a free-standing (-111) film of 6 cation layers cut from monoclinic (P21/c) Hf0.5Zr0.5O2, Hf and Zr in alternate planes, bare, doped with 2 Sm for Hf and 1 O vacancy per 44 Å² cell, dopants in the outermost cation layer / r2SCAN+rVV10 (remark: not checked against measurements) / average change in bond vectors upon doping, cation layer 1 counted from the surface near the dopants: 0.49 Å / average change in bond vectors upon doping, cation layer 2 counted from the surface near the dopants: 0.08 Å / average change in bond vectors upon doping, cation layer 3 counted from the surface near the dopants: 0.02 Å / average change in bond vectors upon doping, cation layer 4 counted from the surface near the dopants: 0.01 Å / average change in bond vectors upon doping, cation layer 5 counted from the surface near the dopants: 0.01 Å / average change in bond vectors upon doping, cation layer 6 counted from the surface near the dopants: 0.00 Å
diamond cubic elemental silicon, substitutional zinc neighboring a chromium interstitial (Zn_Si–Cr_i), charge -1, spin 5/2, about C3v symmetry, nucleus: Cr with 1 Zn at 2.48 Å and 9 Si at 2.51 to 2.78 Å, part of the defect and with the most spin / r2SCAN on HSE06 geometries (remark: not checked against measurements) / chromium-53 nuclear quadrupole coupling constant (NQCC): 5.03 MHz
Co in Fm-3m, adsorbed atomic C on the (111) surface, unreconstructed, with the B step (close-packed, with a triangular microfacet), on the vicinal (332) surface with terraces 11.3 Å wide, one C per 7.3 Å of step, with C in the terrace's middle, in an fcc hollow, bonded to 3 Co of the terrace / GGA-PBEsol / height h above the ideal (unrelaxed) terrace: 1.05 Å / shortest C-Co interatomic distance: 1.77 Å
m-zirconium(IV) oxide, palladium incorporated on the zirconium sublattice (PdZr), +1 charge state, S = 1/2, symmetry close to C1 / DD-PBE0 on HSE06 geometries (remark: a lower, rearranged state exists) / combined contribution of all oxygen atoms to the net spin magnetisation: 0.96 electrons / combined contribution of all palladium atoms to the net spin magnetisation: 0.06 electrons / combined contribution of all zirconium atoms to the net spin magnetisation: -0.02 electrons
Rh(100) with adsorbed cyclo-C(CH2)CHCHCHCH / rev-vdW-DF2 / shortest adsorbate-to-substrate C–Rh bond distance: 2.13 Å / maximum C-C bond length within the adsorbate: 1.48 Å
Mg/Ta co-substituted wurtzite AlN with cation-site fractions of 25% Mg and 12.5% Ta, (0001) film, -3% biaxial strain, one Al30Mg12Ta6N48 SQS, lowest-barrier unconstrained switching path found, 48 f.u. / r2SCAN+rVV10 / transition-state cell volume normalized per cation site: 22.04 Å³ / c/a at the transition state: 1.674 / calculated Eg (at the transition state): 1.4 eV
β-Si3N4(0001) with 6.0 F and 6.0 NH per nm², Hf atom (bonded to 4 Br, and to F of the surface) of intact adsorbed HfBr4, coverage 0.67 per nm² / PBEsol ΔSCF on r2SCAN+rVV10 geometries (remark: not checked against measurements; less sure for a transition metal in a compound) / XPS chemical shift of Hf 4f7/2 vs. Hf bonded to 4 Br in HfBr4(g): -1.03 eV
SiO2 on Si0.75Ge0.25(110) pseudomorphic to Si, O atom (bonded to 2 Si at 1.61 to 1.65 Å with an angle of 138°; 3.3 Å from the defect's centre; 0.4 Å into the amorphous SiO2 from the interface) at a Si dangling bond (backed by three Si, a centre of the Pb family) (charge 0; spin moment 1 μB; 1.0 Å into the Si0.75Ge0.25 from the interface) in a stack / HSE06 ΔSCF (remark: atoms' shifts narrowly missed their lab check; one small model of the interface; the mean of any spin-split line) / O 1s chemical shift relative to the same atom in the absence of the defect: 0.00 eV
4H-carborundum, boron incorporated on the carbon sublattice neighboring magnesium incorporated on the silicon sublattice (BC–MgSi), 4H, q = -1, sites: C (4 Si at 1.89 Å) and Si (4 C at 1.89–1.90 Å) / r²SCAN (remark: such values missed their lab check; the frozen core may make Si's shifts 10 to 20% too large) / Si 2p EB(defective) − EB(pristine) in the initial-state picture for an atom 2.3 Å from the defect centre: -0.71 eV / Si 2p binding-energy shift from the defect-free crystal in the initial-state approximation (average of 2 atoms 2.4 Å from the defect center): -0.72 eV / Si 2p binding-energy shift from the defect-free crystal in the initial-state approximation (average of 2 atoms 3.3 Å from the defect center): -0.59 eV / Si 2p binding-energy shift from the defect-free crystal in the initial-state approximation (average of 2 atoms 3.8 Å from the defect center): -0.55 eV / Si 2p binding-energy shift from the defect-free crystal in the initial-state approximation (average of 2 atoms 4.0 Å from the defect center): -0.51 eV
amorphous InGaZnO_x (In/Ga/Zn molar ratio 4/1/1), O atom (bonded to 1 In, 1 Ga and 2 Zn; 3.09 Å from the defect) at an O vacancy (charge 0; the missing O was bonded to 2 In, 1 Ga and 1 Zn; nearest metals Zn at 1.7 Å, Ga at 1.7 Å, In at 2.4 Å, In at 2.4 Å and Ga at 3.3 Å) / r²SCAN (remark: such values missed their lab check; a learned potential made the glass) / electric quadrupole coupling constant C_Q of the O-17 nucleus: 2.93 MHz / EFG asymmetry parameter η: 0.72
clean AlN(10-10) surface, ordered monolayer of the phosphonic acid C11H25O3P (R-PO(OH)2 → RPO3H* + H*, R = undecyl, H* on a surface anion), coverage 2.59 molecules nm⁻², 2 per surface cell / rev-vdW-DF2 (remark: protons moved, so the layer isn't quite the equation's product) / number of gauche torsions along the tails, Ng: 0 per cell / average number of bonds formed with the substrate: 2 per molecule / average O–Al bond length (molecule–surface): 1.75 Å
bixbyite diindium trioxide, zinc incorporated on the indium sublattice (ZnIn), at the In site with 6 O neighbors (average distance 2.19 Å), spin moment 2 μB in the +1 charge state and 1 μB in the 0 charge state / HISS (remark: the same atoms are lower as another defect; such values missed their lab check) / relaxation energy in charge state +1, from the equilibrium geometry of charge state 0: 1.09 eV / Huang–Rhys factor S for relaxation in charge state +1 from the geometry of charge state 0: 35 / energy of the effective phonon mode at charge +1, 1D configuration coordinate for the +1/0 transition: 27 meV / relaxation energy in charge state 0, from the equilibrium geometry of charge state +1: 1.35 eV / Huang–Rhys factor S for relaxation in charge state 0 from the geometry of charge state +1: 41 / energy of the effective phonon mode at charge 0, 1D configuration coordinate for the +1/0 transition: 30 meV
reaction Mo(PhEt)2* → Mo(cyclo[C(CHCH3)CHCHCHCHCH])(PhEt)* + H* on Mo(110), PhEt: ethylbenzene / harmonic transition-state theory on r2SCAN+rVV10//rev-vdW-DF2 (remark: the same calculation in rev-vdW-DF2 missed its lab check on barriers; an adsorbate's ring lies on the surface, and has nearly left its metal) / log10 kb (s⁻¹ per site, unit coverages) at 300 °C: -24.1
wurtzite gallium mononitride, silicon incorporated on the gallium sublattice neighboring zinc incorporated on the gallium sublattice (SiGa–ZnGa), ground-state configuration in each charge state / HSE (remark: not checked against measurements) / lowest eigenvalue of the elastic dipole tensor in charge state 0 (positive for lattice expansion): -5.4 eV / intermediate principal elastic dipole component, charge 0 (sign convention: positive = expansive): -5.0 eV / largest principal value of the elastic dipole tensor in charge state 0 (positive for lattice expansion): -4.1 eV
theta-aluminum(III) oxide, fluorine incorporated on the oxygen sublattice neighboring a vacant oxygen site (FO–VO), charge 0, spin 1/2, on the O site with 3 Al at a mean 1.83 Å and the O site with 3 Al at a mean 1.79 Å, about C1 symmetry, nucleus: Al with 5 O at 1.88 to 2.04 Å, 2.84 Å from the atom with the most spin / HSE (remark: the isotropic part lacks core polarization) / ²⁷Al Fermi contact coupling A_iso: 575 MHz / axial part b of the aluminum-27 hyperfine interaction (A∥ = A_iso + 2b): 21.0 MHz
amorphous SiO2 with 4.1 F per nm², etch step (*O)2SiF2 + HF(g) + H2O(g) → (*O)SiF3 + *OH + H2O(g) (HF breaking the Si-O back bond, with H2O as the proton's relay; once the site has reacted with 1 HF), at the Si that starts bonded to F at 1.56, F at 1.57, O at 1.60 and O at 1.60 Å, whose 1.60 Å bond breaks, 1.45 nm² cell / HSE06-D3(BJ)//r2SCAN+rVV10 (remark: not checked against measurements; one patch of a glass that a learned potential made; one site of one small amorphous model; the surface is metastable, as it has a lower form) / simultaneous adsorption energy of both reactant molecules (below zero when bound): -0.88 eV / energy of reaction for infinitely separated reactants and products: -0.60 eV / reaction energy before product desorption (relative to isolated reactants): -1.12 eV / energy required to desorb the volatile reaction product: 0.52 eV